Calculated properties

With r²SCAN+rVV10, we obtain for a free-standing (-111) film of 6 cation layers cut from monoclinic (P21/c) ZrO2 (bare, doped with 1 Al for Zr and 1 F for O per 44 Å² cell, dopants in the outermost cation layer) (remark: not checked against measurements) a distance between the closest pair of Al and F atoms of 3.10 Å and an average bond vector change in regions remote from the dopants of 0.02 Å. With HSE06, we obtain for the Nb_Ba defect in tetragonal BaTiO3 (space group P4mm, tetragonal) (remark: the perfect host is probably unstable at 0 K) a no-phonon line energy for hole trapping by the defect in charge state +2 of 2.42 eV, a relaxation energy for hole capture in charge state +2 of 1.20 eV, a mean phonon energy Eph for capture of a hole by the +2 charge state of 64 meV, a classical barrier for nonradiative hole capture in charge state +2 of 0.31 eV, an Eem (radiative h⁺ capture, initial charge +2) of 1.22 eV and a FWHM at 300 K of the luminescence from hole capture by a centre of charge +2 of 0.71 eV. With HISS, we obtain for the (Al_Si–Si_N) defect complex in β-Si3N4 (3-fold Si-coordinated N site, mean distance 1.73 Å, total magnetic moment 1 μB for q = +3 and 0 μB for q = +2, metastable configuration for q = +2) (remark: one charge is never the lowest (negative U)) a mass-weighted displacement ΔQ between charge states +3 and +2 of 1.97 amu^½ Å and a largest atomic displacement between the +3 and +2 charge states of 0.26 Å. With LAK on r²SCAN geometries, we obtain for a Zn atom (with a share of the trapped electrons; neighbours O at 1.95, 2.03 and 2.05 Å; nearest metal Ga at 2.41 Å; 2.92 Å from the defect) at an O vacancy holding one H (charge -1; as H on metal; the missing O was bonded to 2 Ga and 2 Zn; nearest metals Zn at 1.3 Å, Ga at 1.9 Å, Ga at 2.4 Å, Zn at 2.5 Å and Zn at 2.9 Å) in amorphous In-Ga-Zn oxide (In:Ga:Zn = 1:1:4) (remark: such values missed their lab check; a learned potential made the glass; metals trap two of the electrons, and in HSE06 such forms are almost never as stable as charge +1) a ⁶⁷Zn C_Q of 26.1 MHz and an electric field gradient asymmetry parameter of 0.36. Calculations on the reaction SiH4(g) + H* → SiH3* + H2(g) (exchange with a surface group; the molecule's Si atom gives one of its own H atoms to the leaving group, and takes the surface's) at a surface Si atom on 4H-SiC(11-20) with an adlayer of H (lateral cell size 1.07 nm²) with HSE06-D3(BJ)//r²SCAN+rVV10 (remark: not checked against measurements) yield an E_ads before reaction (negative = bound) of -0.26 eV, an overall reaction energy ΔE (isolated reactants → isolated products) of 0.04 eV, a ΔE_rxn from separated reactants to products still adsorbed on the surface of 0.03 eV and a gaseous product desorption energy of 0.01 eV. With r²SCAN, we obtain for V_In at the In core of the perfect 60° dislocation in InP (space group F-43m, cubic) (Burgers vector 1/2⟨110⟩, line along ⟨110⟩, glide plane (111), core structure: glide set, with a 5/7 ring and a single period, one defect per 16.7 Å of line) (remark: not checked against measurements; a neighbour fills the vacancy at the core or in the bulk) a bulk defect level (+3/+1) above Ev of 0.07 eV and a bulk defect level (+1/-3) above Ev of 0.80 eV. With DD-r²SCAN, we obtain for the Au_Ti defect in tetragonal SrTiO3 (spin state with total moment 1 μB for defect charge -2 and 0 μB for defect charge -3) (remark: one charge is never the lowest (negative U); one vibration describes it poorly; depends on the cell's size; may include a distortion of the host itself; such barriers missed their lab check, and real ones can be far lower) a classical electron capture barrier at charge -2 from the configuration coordinate diagram of 0.20 eV, a Marcus activation energy for electron capture by the defect in charge state -2 of 0.03 eV, an Eb,p (classical, CC diagram, q = -3 before capture) of 0.49 eV and a nonradiative hole capture barrier in the Marcus approximation, charge state -3 before capture of 0.10 eV. Calculations on near-interfacial nitrogen vacancy in the Si3N4/GaN(1-100) system (distance to interface 2 = 5.2 Å, in a-Si3N4, Si coordination number 3) with HISS (remark: one site in one model; one charge is only metastable; the same calculation in HSE06 missed its lab check) yield a trap energy ET − EV for the +1/-1 transition, with respect to the GaN valence band of 4.18 eV and a trap energy ET − EV for the 0/-1 transition, with respect to the GaN valence band of 4.41 eV. Calculations on the Ti_In defect in InN (net charge +1 per defect, number density 1 x 10^20/cm^3, scattering by free charge carriers excluded) with HSE06 (partly with r²SCAN force constants) + T-matrix and Boltzmann transport (remark: the same calculation in r2SCAN missed its lab check on dopants that give free carriers; the defect's scattering is probably a little low; from a small supercell, whose images affect the defect strongly) yield a mode-averaged phonon-defect scattering rate at ν = 0.5 THz of 0.0083 ns⁻¹, a mode-averaged phonon-defect scattering rate at ν = 1 THz of 0.14 ns⁻¹, a mode-averaged phonon-defect scattering rate at ν = 1.5 THz of 0.81 ns⁻¹, a mode-averaged phonon-defect scattering rate at ν = 2 THz of 2.9 ns⁻¹, a mode-averaged phonon-defect scattering rate at ν = 3 THz of 25 ns⁻¹ and a mode-averaged phonon-defect scattering rate at ν = 4 THz of 51 ns⁻¹. With rev-vdW-DF2, we obtain for CH3O adlayer on Al-terminated NiAl(100) (lateral cell area: 1.0 nm²) a Φ at 7.0 adsorbates per nm² of 2.38 eV, a mean atoms-in-molecules (Bader) net charge per adsorbate at 7.0 per square nanometre of -0.95 e, a Φ at 8.0 adsorbates per nm² of 2.54 eV, a mean atoms-in-molecules (Bader) net charge per adsorbate at 8.0 per square nanometre of -0.92 e, a Φ at 9.0 adsorbates per nm² of 2.59 eV and a mean atoms-in-molecules (Bader) net charge per adsorbate at 9.0 per square nanometre of -0.90 e. Calculations on the (N_O–Ta_Hf) defect complex in HfZrO4 (space group Pc, monoclinic) (polar orthorhombic phase, Hf and Zr in alternate (001) planes, charge -1, spin 1/2, on the O site with 2 Hf and 2 Zr at a mean 2.19 Å, about C1 symmetry, nucleus: Hf with 7 O at 2.03 to 2.29 Å, 3.82 Å from the atom with the most spin) with PBEsol on HSE06 geometries yield a Voronoi atomic spin population ρ of 0.003 electrons. Calculations on the (Sc_Al–N_i) defect complex in AlN (charge +1, spin 1, about Cs symmetry, nucleus: Al with 4 N at 1.84 to 1.91 Å, 2.6 Å from the atom with the most spin, mean of 2 alike) with r²SCAN on HSE06 geometries yield a ²⁷Al nuclear quadrupole coupling constant (NQCC) of 12.9 MHz and a Voronoi atomic spin population ρ of 0.032 electrons. With rev-vdW-DF2, we obtain for the reaction Al(CH3CH(CH2)CH3)3* → Al(CH3CH(CH2)CH3)2* + CH3CH(CH2)CH3* on Al/Sc-terminated Al3Sc(111) precovered with 2.5 CH3CH(CH2)CH3 per nm² (2.03 nm² cell) a dTS(Al-C), breaking bond of 2.78 Å, an imaginary frequency of the transition state (magnitude, rigid slab) of 76 cm-1, a net Bader charge on the adsorbate in the activated complex of -1.02 e and an E_ZPE(TS) − E_ZPE(IS) of 0.03 eV. With HSE06-D3//r²SCAN+rVV10, we obtain for α-cristobalite SiO2(101) with 4.9 Cl per nm² and adsorbed O2 (non-dissociative adsorption, θ = 0.61 nm⁻²) (remark: not checked against measurements) an E_slab+ads − E_slab − E_ads,free of -0.09 eV. Calculations on an O atom (bonded to 2 In, 1 Ga and 1 Zn; 2.71 Å from the defect) at interstitial H (charge -1; as a hydroxyl; nearest metals Ga at 2.4 Å, In at 2.5 Å, Ga at 2.7 Å, Zn at 2.7 Å and In at 2.7 Å) in amorphous phase of In-Ga-Zn-O with 2:1:1 cation stoichiometry with r²SCAN (remark: such values missed their lab check; a learned potential made the glass; metals trap two of the electrons, and in HSE06 such forms are almost never as stable as charge +1; includes a lasting rearrangement of the glass) yield a ¹⁷O NMR quadrupolar coupling parameter C_Q of 1.84 MHz and an electric field gradient asymmetry parameter of 0.27. With HSE06 on r²SCAN geometries, we obtain for a Ga atom (bonded to 5 O; 3.18 Å from the defect) at interstitial H (charge -1; as H on metal; nearest metals Ga at 1.6 Å, Ga at 2.0 Å, Ga at 2.9 Å, Ga at 3.0 Å and In at 3.1 Å) in amorphous In-Ga oxide (In:Ga = 1:2) (remark: such values missed their lab check; a learned potential made the glass; usually not the lowest form at this charge; the sign means little, as η is near 1) a ⁷¹Ga quadrupole coupling constant (C_Q) of -9.7 MHz.